Calculated properties

baddeleyite-type hafnium(IV) oxide, H-O pair (H_i–O_i), charge 0, spin 1/2, about C1 symmetry, nucleus: O with 3 Hf at 2.03 to 2.11 Å, 2.35 Å from the atom with the most spin
functional: r²SCAN on HSE06 geometries
remark: this charge is never the stable one
e²qQ/h for ¹⁷O: 0.97 MHz
atomic spin population (Voronoi partitioning): 0.086 electrons

germanium (Fd-3m), CTB on (111), under 3% tensile strain along the plane's normal, counting the work against that constant stress
functional: r2SCAN meta-GGA
remark: not checked against measurements
planar fault energy: 28.9 mJ/m²

amorphous SiO2 with 4.1×10¹⁴ OH/cm², reaction O-H* + HfCp(NMe2)3 → O-Hf(C5H5)(NMe2)2* + HNMe2 (HfCp(NMe2)3 = (cyclopentadienyl)tris(dimethylamido)hafnium) at a full inhibitor layer of methanesulfonic acid (bound by MeSO3H + OH* → CH3SO3* + H2O; 3.4 per nm²), 1.45 nm² cell
functional: HSE06-D3(BJ)//r²SCAN+rVV10
remark: not checked against measurements; a spectator ligand has slipped on or left its metal; one patch of a glass that a learned potential made; the slab has a lower form
reaction energy from the separated reactants to the adsorbed products: 0.66 eV
reaction energy to the fully separated products, referenced to the separated reactants: 1.25 eV

SiH2F* dissociation to SiH2* + F* at the (211) surface of rhodium
functional: harmonic transition-state theory on r²SCAN+rVV10//rev-vdW-DF2
remark: the same calculation in rev-vdW-DF2 missed its lab check on barriers; only an estimate, as no saddle converged; the slab's lower magnetic state isn't used
log10 kb (s⁻¹ per site, unit coverages) at 300 °C: 5.3

dissociation of HCN* into CN* and H* on N-terminated ε-TaN(10-11)
functional: rev-vdW-DF2
remark: this method missed its lab check
forward activation barrier from the adsorbed reactant: 1.05 eV
saddle-point energy with respect to the gaseous reactant: -2.25 eV

amorphous Ta2O5 with 4.7×10¹⁴ OH/cm², reaction [C2H5O]* + HfCl4 → Cl* + [C2H5O]HfCl3 at a full inhibitor layer of ethanol (bound by EtOH + OH* → C2H5O* + H2O; 4.7 per nm²), 1.27 nm² cell, gas at 10 Pa
functional: transition-state theory on rev-vdW-DF2//r²SCAN+rVV10
remark: not checked against measurements; from a constrained structure, not a true saddle; in the adsorbed product the ligand only bridges to the surface; one patch of a glass that a learned potential made; the products lie above the transition state; the slab has a lower form; the top may be a constrained point on the way into the layer; with estimated vibrations
log₁₀ of the net reaction rate per surface site (s⁻¹) at 150 °C, side reactions ignored: -0.3
log₁₀ of the net reaction rate per surface site (s⁻¹) at 250 °C, side reactions ignored: -0.3
log₁₀ of the net reaction rate per surface site (s⁻¹) at 350 °C, side reactions ignored: -0.3

SiH adsorbed on Si-terminated NiSi2(111)
functional: rev-vdW-DF2
remark: this method missed its lab check
formation energy w.r.t. SiH4(g) + H2(g): -0.13 eV

Ti-Ni-Cu compound TiNi2Cu (Pmmn), with the a axis shorter than b
functional: GGA-PBEsol
remark: not checked against measurements
ballistic-limit conductance per cross-sectional area, current crossing the (111) plane: 0.641 ×10¹⁵ S/m²
average Sharvin conductance per unit area over all plane orientations: 0.646 ×10¹⁵ S/m²

W in place of one Si atom 0.6 Å below the Co/Si-terminated CoSi(100) surface
functional: rev-vdW-DF2
vertical position of W above the clean surface's outermost atoms: -0.67 Å
off-site displacement of W: 0.05 Å
nearest-neighbor W–Co distance: 2.32 Å
nearest-neighbor W–Si distance: 2.71 Å
net Bader charge of W: 0.66 e
maximum host-atom displacement: 0.12 Å

Sr-Pd-Sn compound SrPdSn3 (I4mm), r2SCAN structure
functional: HSE06 + Boltzmann transport with a constant mean free path
remark: the same calculation in r2SCAN missed its lab check
apparent carrier concentration from the magnitude of the mean Hall coefficient at 295 K: 7.82 ×10²² cm⁻³
Hall mobility per nm of mean free path at 295 K: 0.417 cm² V⁻¹ s⁻¹

bare Ru(0001), HfCl4 adsorbed on a full inhibitor layer of trimethylamine (bound by NMe3 → C3H8N* + ½ H2; 3.2 per nm²), 1.57 nm² cell, gas at 10 Pa
functional: transition-state theory on optB88-vdW//r²SCAN+rVV10
remark: not checked against measurements; it binds more strongly between the inhibitors; rates may be too high at low temperature; with estimated vibrations
log₁₀ of the equilibrium fractional surface coverage of the undissociated molecule at 250 °C, reactions excluded: -7.6

underdense amorphous InGaZnO4 of density 4.75 g/cm³, Zn atom (bonded to 4 O; to 3 O without the defect; 3.29 Å from the defect) at an O vacancy (charge +2; the missing O was bonded to 1 In and 2 Ga; nearest metals In at 2.5 Å, Ga at 2.6 Å, Ga at 2.8 Å, Zn at 3.3 Å and Zn at 3.3 Å)
functional: r2SCAN meta-GGA
remark: such values missed their lab check; a learned potential made the glass
C_Q(⁶⁷Zn): 42.9 MHz
EFG tensor asymmetry: 0.07

Pca2_1 Hf0.5Zr0.5O2 (001) slab in vacuum (6 cation layers), polar axis c, Hf and Zr in alternate planes, 1×2 cell, with 2 × (OH⁻ added on the positive face and H⁺ added on the negative face), doped with 2 La for Hf and 1 O vacancy per 53 Å² cell, dopants in the middle layers
functional: one-shot HSE06 on r²SCAN+rVV10 orbitals and geometries
remark: not checked against measurements; the doped film is only metastable; sensitive to the arrangement of H; the k-mesh can miss a band edge
ionization energy at the positive polar face: 7.52 eV
ionisation energy at the polarisation's negative face: 6.65 eV
χ (P⁺ surface): 2.24 eV
χ (P⁻ surface): 1.37 eV
calculated electronic band gap (counting any surface states): 5.28 eV

disilicon dinitride oxide, primary O recoil, sinoite structure, axes c < b < a, bonded to 2 Si, 200-atom cell at 0 K, kicked along [0.31 -1 -0.4], 80° from pointing at a bonded neighbour, on a line that passes 0.8 Å from the N atom 4.1 Å ahead, one trajectory after a recoil of 13.1 eV
functional: HSE06 on r²SCAN geometries
remark: not checked against measurements
trajectory's peak potential energy above that of the defect-free crystal: 11.66 eV

gallium mononitride, Sn-vacancy pair (SnGa–VGa), net spin 1 μB at charge -1 and 0 μB at charge -2
functional: HISS
remark: such values missed their lab check
reorganisation energy λ for q = -1, starting at the q = -2 equilibrium geometry: 0.70 eV
HR factor, q = -1, starting at the q = -2 geometry: 16
effective mode energy in charge state -1, one-dimensional -1/-2 configuration coordinate: 40 meV
reorganisation energy λ for q = -2, starting at the q = -1 equilibrium geometry: 0.74 eV
HR factor, q = -2, starting at the q = -1 geometry: 15
effective mode energy in charge state -2, one-dimensional -1/-2 configuration coordinate: 43 meV

wurtzite Al0.75Sc0.25N with Ca on 2.08% of the cation sites and Hf on 2.08% of the cation sites, stress-free, one quasi-random Al34Sc12HfCaN48 cell, single domain
functional: r²SCAN+rVV10
remark: this method missed its lab check
piezoelectric strain constant d33: 15.4 pm/V
piezoelectric strain constant d31: -5.8 pm/V
piezoelectric strain constant d15: -2.9 pm/V
thin-film piezoelectric coefficient d33,f along c, substrate-clamped: 9.21 pm/V

gaseous Ta(SiH3)I4
functional: ωB97X-D3(BJ)
dipole moment μ: 1.05 D

gaseous Ru(CO)2(N2), name: dicarbonyl(dinitrogen)ruthenium
functional: ωB97M-V//ωB97X-D3(BJ)
E(cation//cation) − E(cation//neutral): -0.21 eV
E(anion, optimized) − E(anion, neutral geometry): -0.18 eV

wurtzite beryllium monoxide (P63mc), Mg substituting for Be (MgBe), neutral, 1e20 defects/cm³
functional: HSE06 (partly with r²SCAN force constants) + T-matrix and Boltzmann transport
remark: the same calculation in r2SCAN missed its lab check
average rate of phonon scattering by defects at 3 THz: 1.0 ns⁻¹
average rate of phonon scattering by defects at 4 THz: 4.8 ns⁻¹
average rate of phonon scattering by defects at 6 THz: 110 ns⁻¹
average rate of phonon scattering by defects at 8 THz: 190 ns⁻¹
average rate of phonon scattering by defects at 12 THz: 74 ns⁻¹
average rate of phonon scattering by defects at 16 THz: 58 ns⁻¹

gas-phase reaction Ge(NMe2)2 → GeH(NMe2) + MeN=CH2
functional: r²SCAN-D4//PBE0-D3(BJ)
remark: not checked against measurements
ΔrH(298 K): 143.8 kJ/mol

amorphous In-Ga-Zn-O (In:Ga:Zn = 1:4:1), Ga atom (bonded to 5 O; 3.29 Å from the defect) at interstitial H (charge -1; as a hydroxyl; nearest metals Ga at 2.4 Å, In at 2.4 Å, Ga at 2.6 Å, Ga at 2.7 Å and Ga at 3.3 Å)
functional: r2SCAN meta-GGA
remark: such values missed their lab check; a learned potential made the glass; metals trap two of the electrons, and in HSE06 such forms are almost never as stable as charge +1; includes a lasting rearrangement of the glass
⁷¹Ga quadrupolar coupling constant C_Q: -8.9 MHz
EFG tensor asymmetry: 0.82

aqueous [Zr(C6H6O7)(H2O)5]²⁺, square antiprismatic, singlet, ligand bound by 1 alcohol O and 2 carboxyl O, protonated at carboxyl O ×2; ligand, in any protonation state: citrate
functional: ωB97M-V/SMD//B3LYP-D4 with no outer waters
Wiberg bond order from Zr to the ligand's alcohol O: 0.80
minimum WBI of the Zr–O bonds to the ligand's carboxyl donor atoms: 0.32
largest zirconium–carboxyl oxygen Wiberg bond order: 0.53
lowest Zr–OH2 Wiberg bond index: 0.34
WBI_max(Zr–OH₂): 0.40

bare NiAl (110) substrate, C atom (bonded to 2 H, O and C; one of 4 alike) of intact adsorbed Si(OEt)4, coverage 1.08 per nm²
functional: r²SCAN+rVV10
remark: partly dissociated, with a bond stretched by over 18%
d(C–H): 1.10 Å
d(C–O): 1.43 Å
bonded C–C distance: 1.51 Å
vertical position with respect to the top non-H surface atom prior to adsorption: 3.6 Å

Ni_4/1T-HfS2 (monolayer), lowest form found, unreacted with the surface
functional: HSE06+D3(BJ)//r²SCAN+rVV10
remark: the same calculation in r2SCAN+rVV10 missed its lab check
Eb/n relative to isolated adatoms (positive = attractive): -0.37 eV
cluster binding energy per atom with respect to atoms in vacuum (> 0 if bound): 2.98 eV
E_frag (2 + 2 atoms, fragments adsorbed): 0.29 eV

O-vacancy defect near the Al2O3–In0.5Ga0.5As(001) (cation-terminated) interface, 0.1 Å into the In0.5Ga0.5As from interface 1, the upper cation-terminated (001) face of In0.5Ga0.5As against Al2O3, total charge 0, reaction: the O vacancy + H2 → 2 H on its cations
functional: r²SCAN+rVV10
remark: one path at one site in one model; an end point may not be fully relaxed; the path dips below its end; not checked against measurements
activation energy of the reverse reaction: 0.81 eV
energy change of the reaction (products minus reactants): 1.18 eV

gaseous Ti(allyl)Cl3, name: (allyl)trichlorotitanium
functional: binary-encounter-Bethe (BEB) theory on Hartree-Fock orbitals with an ωB97M-V threshold
remark: not checked against measurements; Hartree-Fock's electronic state may differ from DFT's
total ionisation cross section σ_ion for 70 eV electrons: 18.9 Å²
total ionisation cross section σ_ion for 100 eV electrons: 18.4 Å²
total ionisation cross section σ_ion for 200 eV electrons: 14.5 Å²
total ionisation cross section σ_ion for 500 eV electrons: 8.49 Å²
total ionisation cross section σ_ion for 1000 eV electrons: 5.14 Å²

2H-molybdenum(IV) selenide (P63/mmc), H interstitial defect (H_i)
functional: HSE06 hybrid DFT
shortest H–Mo bond length, q = 0: 1.82 Å
shortest H–Mo bond length, q = -1: 1.79 Å

2H-tungsten(IV) selenide (P63/mmc), Ce substituting for W (CeW)
functional: G₀W₀@r²SCAN + r²SCAN+rVV10 relaxation energies
remark: less sure for a partly filled d or f shell; not converged with the cell's size; not checked against measurements
double acceptor level (-/2-) above Ev: 0.79 eV

N-substituted RuAl(100) (Al-terminated, one Al → N, site depth 2.8 Å), N relaxes off the site
functional: r²SCAN+rVV10 on rescaled rev-vdW-DF2 geometries
remark: the same calculation in rev-vdW-DF2 missed its lab check on pure metals
formation energy of substitutional N at the Al site relative to NH3(g) − 3/2 H2(g) and Al(s): 4.66 eV
segregation energy relative to the equivalent site 5.8 Å below the surface (negative if this site is favored): -0.31 eV

gas-phase ion-pair formation e⁻ + MoCpCl(CO)3 → MoCp(CO)3⁺ + Cl⁻ + e⁻
functional: ωB97M-V//ωB97X-D3(BJ)
remark: not checked against measurements
0 K thermochemical limit for the reaction: 6.73 eV

isolated system of one neutral boron atom and one neutral tin atom, lowest electronic state found, classical scattering by the repulsive part of the potential, by centre-of-mass energy
functional: scalar-relativistic CCSD(T)
remark: not checked against measurements
σm at 100 eV: 2.63 Å²
σm at 300 eV: 1.47 Å²
σm at 1000 eV: 0.684 Å²
σm at 3000 eV: 0.289 Å²

reaction between an adsorbed hydrogen atom and adsorbed Ta(CH3CH(CH2)CH3)(CH3)3Cl yielding surface-bound Ta(CH3)3Cl and CH3CH(CH3)CH3 on the aluminum-terminated Al3Ta(110) surface
functional: rev-vdW-DF2
remark: this method missed its lab check; a lower minimum lies just before the saddle
activation barrier from reactants adsorbed at infinite separation: 0.57 eV